WC run on A15 Nb3Ir, Sr incorporated on the Nb sublattice, 1 in every 24 substituted finished: D(E) averaged from about 0.4 eV below to about 0.4 eV above E_F = 0.768 states/eV per atom
DFT-HSE06 run on lead tin sulfide (Pb7SnS8) (P4/mmm, no. 123) finished: calculated largest gap near E_F = 0.311 eV, calculated electronic gap between occupied and empty levels = 0.311 eV
DFT-r2SCAN run on Ti-Co-Ir compound Ti4Co5Ir3 (Pm, no. 6) (remark: doubtful: it includes the strain energy of another functional's geometry) finished: mixing energy relative to TiIr2 and TiCo2 in the Pnma structure = 59.79 meV per atom
DFT-HSE06 run on beryllium gallium aluminum telluride (BeGaAlTe4) (I-4, no. 82), neutral antisite Ga on the Al sublattice, 35-atom supercell, elemental reference states finished: defect formation enthalpy ΔH_f = 0.3 eV
DFT-HSE06 run on cadmium zinc oxide (CdZn3O4) (I-42m, no. 121), Sb incorporated on the Cd sublattice, 1 in every 4 substituted (remark: doubtful: it includes the strain energy of another functional's geometry) finished: substitution energy = 2.0 eV
DFT-r2SCAN run on PdPtNi4B2 (Amm2) finished: D(E) averaged from about 0.4 eV below to about 0.4 eV above E_F = 0.701 states/eV per atom, isotropic shear modulus μ (Hill approximation) = 52.45 GPa, polycrystalline Young's modulus (Hill) = 146.4 GPa, mixing energy relative to PtNi2B and PdNi2B in the Cmcm structure = -0.587 meV per atom, ν_H = 0.395, aggregate compressional wave velocity V_P = 5.202 km/s
DFT-r2SCAN run on Cs4KRb3Hg4Te4 (P222, no. 16) finished: enthalpy of formation = -0.9 eV/atom
SG4 run on Pt-Cu-Al compound PtCu2Al (C2/m, no. 12), (010) slab, d_slab = 8.3 Å (remark: doubtful: it includes the strain energy of another functional's geometry) finished: surface energy per unit area = 2.1 J/m2
DFT-PBEsol run on sodium aluminum selenide (NaAlSe2) (I4/mcm, no. 140), (100) slab, d_slab = 15.1 Å finished: surface energy per unit area = 0.2 J/m2
PBEsol+D3(BJ) run on Cd4ZnSe2S3 (P1, no. 1) finished: reciprocal of the direction-averaged inverse hole effective mass = 0.263 mₑ
DFT-r2SCAN run on TaMo3Ge7Si (Pm, no. 6), Mn incorporated on the Mo sublattice (next to 9 Ge), 1 in every 6 substituted finished: unit-cell edge length a = 6.338 Å, unit-cell parameter b = 3.436 Å, c = 8.569 Å, mean dopant–neighbour distance over the 9 closest atoms = 2.630 Å, ΔV/V (per-atom volumes) = -1.317 %
vdW-DF2 run on SnAsTe3 (R3m, no. 160), sheet, 3 ML finished: work function φ = 5.2 eV
DFT-r2SCAN run on Ta3NbC2N2 (P3m1), neutral Nb vacancy, 32-atom cell, from the pure elements finished: defect formation enthalpy ΔH_f = 3.2 eV
DFT-r2SCAN run on Sr6V4AsO15 (R3m, no. 160) finished: largest on-site spin moment = 0.361 μB
r²SCAN+rVV10 run on Hf-Ag-Zn compound Hf2AgZn2 (P4/mbm, no. 127) finished: D(E) averaged from about 0.2 eV below to about 0.2 eV above E_F = 0.567 states/eV per atom
PET-MAD-S 1.6 (machine-learned potential) run on strontium indium phosphide (SrInP) (P4/nmm, no. 129) finished: bulk elastic modulus = 38 GPa
DFT-HSE06 run on Ru-Al compound Ru2Al3 (I4/mmm, no. 139), Ge incorporated on the Ru sublattice, 1 in every 10 substituted finished: substitution energy = 3.1 eV
DFT-HSE06 run on Ca-In-Sn compound Ca3In3Sn2 (Cmcm, no. 63), (001) slab, d_slab = 16.3 Å finished: D(E) averaged from about 0.2 eV below to about 0.2 eV above E_F = 0.382 states/eV per atom
DFT-HSE06 run on lanthanum ruthenium rhodium arsenide (LaRuRhAs2) (I-4m2, no. 119), neutral Rh vacancy, 25-atom supercell finished: D(E) averaged from about 0.4 eV below to about 0.4 eV above E_F = 0.366 states/eV per atom
r²SCANh run on PbZrO3 (Pbam), Sn substituting for Pb (8-fold site), 1 in 8 finished: calculated largest gap near E_F = 3.534 eV, calculated electronic gap between occupied and empty levels = 3.534 eV
DFT-r2SCAN run on TiSn2O6 (P42/mnm), N substituting for O (site 2 of 2), 1 in 24 finished: substitution energy = 4.7 eV
DFT-HSE06 run on NbSi3C4 (Pm, no. 6), N incorporated on the C sublattice (site 1 of 8), 1 in every 16 substituted finished: D(E) averaged from about 0.4 eV below to about 0.4 eV above E_F = 0.148 states/eV per atom
AM05 run on Ru3Co3Ge2Si4 (Amm2), neutral Ru vacancy (next to 2 Co, 4 Ge, 4 Ru and 4 Si), 36-atom cell, from the pure elements (remark: doubtful: it includes the strain energy of another functional's geometry) finished: defect formation enthalpy ΔH_f = 1.0 eV
DFT-r2SCAN run on hcp Ag (10-11) (P6_3/mmc, no. 194), d_slab = 6.6 Å finished: D(E) averaged from about 0.2 eV below to about 0.2 eV above E_F = 0.291 states/eV per atom
DFT-PBEsol run on Ru-Fe-Ga compound Ru4FeGa5 (P4/mmm, no. 123), (110) slab, d_slab = 8.4 Å finished: work function φ = 4.8 eV
DFT (LDA) run on Mn6Ge2P (10-10) (P-62m, no. 189), d_slab = 21.9 Å (remark: doubtful: the result may owe much to the strain of another method's geometry) finished: total magnetic moment per atom = 1.8 μB/atom
BEEF-vdW run on neodymium iridium silicide (NdIrSi3) (I4mm, no. 107) (remark: doubtful: it includes the strain energy of another functional's geometry) finished: enthalpy of formation = -0.8 eV/atom
optPBE-vdW run on Ti-Pd compound Ti3Pd5 (P4/mmm, no. 123), Cd incorporated on the Pd sublattice (next to 2 Pd and 8 Ti), 1 in every 20 substituted (remark: doubtful: it includes the strain energy of another functional's geometry) finished: substitution energy = 1.1 eV
DFT-PBEsol run on Ta4WC2N3 (Cm, no. 8), neutral N vacancy (site 2 of 3), 30-atom supercell, elemental reference states finished: defect formation enthalpy ΔH_f = 4.0 eV
r²SCAN+SOC run on TiPd2 (I4/mmm), Sb substituting for Pd, 1 in 18 finished: substitution energy = -0.3 eV
DFT-PBEsol run on Ta-Nb compound TaNb6 (I4/mmm, no. 139), (100) slab, d_slab = 4.9 Å finished: work function φ = 3.8 eV
DFT-PBEsol run on Hf3SSe2Te3, sheet finished: unit-cell edge length a = 6.538 Å, out-of-plane distance between the outermost atoms = 3.359 Å